Simulation summary

With DFT-HSE06, we obtain for the intermetallic MgHf2Zr (110) surface [No. 99] (10.9 Å thick film) a mean density of states in a window of roughly ±0.2 eV centred on EF of 0.728 states/eV per atom.
With DFT-r2SCAN, we obtain for the intermetallic Sr6Pt2Au (11-20) surface [No. 162] (3.7 Å thick film) a calculated energy gap of 0.00 eV.
With DFT-HSE06, we obtain for the intermetallic Zr6IrCu5 (010) surface [No. 65] (13.6 Å thick film) (remark: doubtful: it includes the strain energy of another functional's geometry) a surface energy of 1.72 J/m2.
Calculations on a neutral interstitial C atom (C_i) in Sc2Hf2N3 (scandium hafnium nitride) [No. 2] (28-atom supercell, referenced to the pure elements) with SevenNet-l3i5 (machine-learned potential) yield a ΔEf of -1.74 eV.
With r²SCAN+rVV10, we obtain for Pt substituting for Pd in Ti6PdIn [Pm-3] (1 in 4) a mean density of states in a window of roughly ±0.4 eV centred on EF of 1.157 states/eV per atom.
Calculations on a (100)-oriented surface of FeCoHfSi2 (iron cobalt hafnium silicide) [No. 119] (7.5 Å thick film) with BLYP yield a mean density of states in a window of roughly ±0.2 eV centred on EF of 0.782 states/eV per atom.
With DFT-r2SCAN, we obtain for intermetallic TiNb3MoNi [No. 139] a ΔEf of -0.12 eV/atom.
Calculations on the intermetallic Mg2AuAg (110) surface [No. 225] (13.8 Å thick film) with DFT-HSE06 yield a calculated energy gap of 0.00 eV.